First-principles data

r²SCAN+rVV10 run on MgHgZn2Se4 (space group I-42m), T/K = 300 finished: phonon thermal conductivity along the a axis = 2.6 W/mK, κL along b = 2.6 W/mK, c-axis lattice thermal conductivity = 2.0 W/mK
DFT (r2SCAN) run on PrSF (space group P4/nmm), T/K = 300 finished: phonon thermal conductivity along the a axis = 5.8 W/mK, κL along b = 5.8 W/mK, c-axis lattice thermal conductivity = 5.1 W/mK